r²SCAN run on Ca-Ni-Rh-Cu compound Ca6NiRhCu2 [#6] finished: mean separation ⟨d⟩ between rhodium and its 9 closest neighbors = 3.113 Å, mean separation ⟨d⟩ between nickel and its 9 closest neighbors = 3.145 Å